[r²SCAN+rVV10] NaPd2AlO6 in No. 5: enthalpy of formation = -1.47 eV per atom